Calculated properties

We ran r2SCAN+SOC on the (010) surface of InGaP2 (Cm) (8.0 Å film) and found that its EA is 3.95 eV.
We ran revTPSS on Mo substituting for Zr in Al4Zr2C5 (C2/m) (1 in 6) (remark: doubtful: it includes the strain energy of another functional's geometry) and found that its substitution energy is 2.28 eV.
We ran r²SCAN on Mo substituting for Bi in Pt2Bi3Te (P-3) (1 in 18) and found that its unit cell dimension a is 8.182 Å, its unit-cell edge length c is 5.518 Å, its average of the 3 shortest interatomic distances from the doping site is 2.518 Å and its change in average atomic volume is -1.201 %.
We ran rev-vdW-DF2 on bismuth at the antimony position (Bi_Sb) in Hf10VSnSb4 (C2) (on 1 of 8 sublattice sites) and found that its DOS near E_F (about ±0.4 eV) is 0.811 states/eV per atom.
We ran SG4 on a neutral oxygen interstitial (O_i) in Cu2In (Cmcm) (36-atom supercell) and found that its DOS near E_F (about ±0.4 eV) is 0.284 states/eV per atom.
When an isolated sheet of TiSe2 (P63/mmc) (N = 2 layers) is calculated with r2SCAN+D3(BJ), the avg. NN distance r_NN is 2.558 Å, the thickness between the outermost atoms is 9.313 Å and the mean interlayer d-spacing is 6.176 Å.
When Zn2Si (Fm-3m) is calculated with GGA-PBEsol, the atomic volume is 16.4 Å^3/atom.
When Pb7GaSn (P312) is calculated with OFR2 (remark: doubtful), the energy of mixing ΔE_mix (reference states: Pb7Sn2 and Pb7Ga2, both in space group P-31m) is -9.303 meV per atom.
We ran r²SCAN on lanthanum at the barium position (LaBa) in BaH2Sn2O4 (P21/m) (on 1 of 4 sublattice sites) and found that its unit cell dimension a is 7.094 Å, its lattice constant b is 5.704 Å, its unit-cell edge length c is 7.524 Å, its average of the 5 shortest interatomic distances from the doping site is 2.487 Å and its change in average atomic volume is -4.535 %.
We ran SG4 on Rh2CuSi (P4/mmm) and found that its DOS near E_F (about ±0.4 eV) is 0.493 states/eV per atom.
We ran r²SCAN on a (110)-oriented WRu2Ga surface (P4/mmm) (film thickness 4.2 Å) and found that its avg. NN distance r_NN is 2.547 Å, its slab thickness d between the centres of the outermost atoms is 2.469 Å and its minimum interatomic distance is 2.503 Å.
We ran HSE on Ga4AlN3P2 (C2) and found that its average electron effective mass is 0.18 m₀.
We ran HSE on the (100) surface of ScNiSn (Pnma) (6.6 Å film) and found that its work function φ is 4.07 eV.
We ran r²SCAN on Cu3AuInSb (R3m) and found that its calculated bandgap is 0.00 eV.
When Pb substituting for Y in YVO3 (Pnma) (1 in 8) is calculated with GGA-PBEsol, the unit cell dimension a is 5.553 Å, the lattice constant b is 7.556 Å, the unit-cell edge length c is 5.249 Å, the average of the 8 shortest interatomic distances from the doping site is 2.594 Å and the change in average atomic volume is 0.873 %.
We ran GGA-PBEsol on the neutral iron vacancy (VFe) (next to 8 Fe) in Fe5GaGe2 (I4/mmm) (32-atom supercell) (remark: doubtful) and found that its DOS near E_F (about ±0.4 eV) is 1.070 states/eV per atom, its spin polarisation near the Fermi level is 10.09 %, its total magnetic moment per cell is 0.886 Bohr magnetons and its highest spin moment of any atom is 2.338 Bohr magnetons.
When LuTlPo2 (R-3m) is calculated with r²SCAN, the atomic volume is 36.1 Å^3/atom.
We ran r²SCAN on a (110)-oriented anatase-type TaNO surface (film thickness 9.7 Å) and found that its VBM depth below vacuum is 6.51 eV.
We ran PET-MAD-S 1.6 (machine-learned potential) on a (110)-oriented MnP-type PdSn surface (film thickness 6.6 Å) and found that its specific surface energy is 1.15 J/m2.
We ran HSEsol on a (100)-oriented ZrRhAg2 surface (I4/mmm) (film thickness 3.8 Å) (remark: doubtful: it includes the strain energy of another functional's geometry) and found that its specific surface energy is 1.77 J/m2.
When a (110)-oriented La2NSeF surface (C2/m) (film thickness 11.4 Å) is calculated with GGA-PBEsol, the EA is 2.65 eV.
When K2MnReF12 (R-3m) is calculated with MS-PBEl (remark: doubtful: it includes the strain energy of another functional's geometry), the formation energy is -2.28 eV/atom.
When RbAlPH (P63mc) is calculated with HSE, the atomic volume is 21.8 Å^3/atom.
When Zr6N2O (Pnnm) is calculated with GGA-PBEsol, the formation energy is -1.53 eV/atom.